Task: estimate the DFT (PBEsol) result for the V_Ge^{0} defect in ordered Sn0.5Ge0.5P0.5As0.5 (Cm) (36-atom cell).
Answer: mean outward shift of the defect site's first shell of neighbours 0.067 Å and largest shift of a host atom 0.174 Å

Q: What does DFT (PBE) give for the Ge_Si^{0} defect in Si2GeO6 (C2) (36-atom cell)?
A: The mean outward shift of the defect site's first shell of neighbours is 0.120 Å and the largest shift of a host atom is 0.192 Å.

Q: What does DFT (PBEsol) give for the Cu_Hf^{0} defect in MoSi2-type CuHf2 (under -1% of biaxial strain in the (001) plane, 27-atom cell)?
A: The mean outward shift of the defect site's first shell of neighbours is -0.051 Å and the largest shift of a host atom is 0.112 Å.

Q: What does DFT (PBEsol) give for the V_Al^{0} defect (site 6 of 6) in Al6GaPAs6 (P1) (28-atom cell)?
A: The mean outward shift of the defect site's first shell of neighbours is -0.191 Å and the largest shift of a host atom is 0.277 Å.

Task: estimate the DFT (PBE) result for the V_Cl^{0} defect (21-fold site) in BiBa2SbO4Cl2 (Amm2) (30-atom cell).
Answer: mean outward shift of the defect site's first shell of neighbours -0.004 Å and largest shift of a host atom 0.051 Å

Q: What does DFT (PBEsol) give for the V_N^{0} defect in rock salt InN (32-atom cell)?
A: The mean outward shift of the defect site's first shell of neighbours is 0.017 Å and the largest shift of a host atom is 0.017 Å.

Task: estimate the DFT (PBEsol) result for a neutral P vacancy in NbPO5 (P4/nmm) (28-atom cell).
Answer: mean outward shift of the defect site's first shell of neighbours -0.187 Å and largest shift of a host atom 0.378 Å

Q: What does DFT (PBE) give for the V_O^{0} defect in Bi2O2Se (I4/mmm) (25-atom cell)?
A: The mean outward shift of the defect site's first shell of neighbours is -0.037 Å and the largest shift of a host atom is 0.042 Å.

Q: What does r2SCAN meta-GGA give for the V_As^{0} defect (site 2 of 5) in ordered AlP0.375As0.625 (Pm) (32-atom cell)?
A: The mean outward shift of the defect site's first shell of neighbours is -0.173 Å and the largest shift of a host atom is 0.331 Å.

Task: estimate the r2SCAN meta-GGA result for the V_Lu^{0} defect in half-Heusler NiLuSb (F-43m) (24-atom cell).
Answer: mean outward shift of the defect site's first shell of neighbours -0.018 Å and largest shift of a host atom 0.056 Å

Q: What does PBE+D3(BJ) give for the V_Sb^{0} defect in BiSbTe3 (R3m) (35-atom cell)?
A: The mean outward shift of the defect site's first shell of neighbours is -0.030 Å and the largest shift of a host atom is 0.130 Å.

Task: estimate the DFT-LDA result for the Si_C^{0} defect (site 3 of 3) in Si2CGe (Cm) (36-atom cell).
Answer: mean outward shift of the defect site's first shell of neighbours 0.288 Å and largest shift of a host atom 0.349 Å

Task: estimate the DFT (PBEsol) result for the Vac_V^{0} defect in alpha-V2O5 (Pmmn) (28-atom cell).
Answer: mean outward shift of the defect site's first shell of neighbours -0.254 Å and largest shift of a host atom 1.631 Å

Task: estimate the DFT (PBE) result for the V_In^{0} defect in ordered CuIn0.5Al0.5O2 (Pnnm) (32-atom cell).
Answer: mean outward shift of the defect site's first shell of neighbours 0.094 Å and largest shift of a host atom 0.105 Å

Q: What does r2SCAN meta-GGA give for the As_In^{0} defect (next to 1 As and 3 Sb) in ordered In0.6Ga0.4As0.6Sb0.4 (Cm) (30-atom cell)?
A: The mean outward shift of the defect site's first shell of neighbours is -0.020 Å and the largest shift of a host atom is 0.081 Å.

Task: estimate the DFT (PBEsol) result for the V_Sn^{0} defect in SnO2 (Pbca) (48-atom cell).
Answer: mean outward shift of the defect site's first shell of neighbours 0.109 Å and largest shift of a host atom 0.517 Å

Q: What does DFT (PBEsol) give for the V_Mo^{0} defect (site 1 of 2) in delta-MoN (P63mc) (32-atom cell)?
A: The mean outward shift of the defect site's first shell of neighbours is -0.002 Å and the largest shift of a host atom is 0.128 Å.

Q: What does r2SCAN meta-GGA give for the V_N^{0} defect (site 2 of 8) in ordered Si2.5Ge0.5N4 (Pm) (28-atom cell)?
A: The mean outward shift of the defect site's first shell of neighbours is -0.073 Å and the largest shift of a host atom is 0.211 Å.

Q: What does DFT (PBE) give for the V_As^{0} defect (next to 1 Al and 3 Ga) in AlGa2As3 (Cm) (30-atom cell)?
A: The mean outward shift of the defect site's first shell of neighbours is -0.191 Å and the largest shift of a host atom is 0.586 Å.

Task: estimate the DFT (PBE) result for the V_Ga^{0} defect in ordered In0.75Ga0.25N (Pm) (32-atom cell).
Answer: mean outward shift of the defect site's first shell of neighbours 0.374 Å and largest shift of a host atom 0.446 Å

Q: What does DFT (PBEsol) give for the Ti_Hf^{0} defect (site 2 of 2) in NbTi2Hf2N5 (Cm) (30-atom cell)?
A: The mean outward shift of the defect site's first shell of neighbours is -0.028 Å and the largest shift of a host atom is 0.074 Å.

Q: What does DFT (PBEsol) give for the V_Zr^{0} defect (site 2 of 2) in ordered Hf0.25Zr0.5Ti0.25N (R3m) (32-atom cell)?
A: The mean outward shift of the defect site's first shell of neighbours is 0.068 Å and the largest shift of a host atom is 0.085 Å.

Task: estimate the DFT (PBEsol) result for the V_In^{0} defect in In2GeSiO7 (Cm) (33-atom cell).
Answer: mean outward shift of the defect site's first shell of neighbours 0.321 Å and largest shift of a host atom 0.656 Å

Task: estimate the DFT (PBE) result for the Al_In^{0} defect (site 1 of 5) in AlIn5P6 (Pm) (24-atom cell).
Answer: mean outward shift of the defect site's first shell of neighbours -0.132 Å and largest shift of a host atom 0.154 Å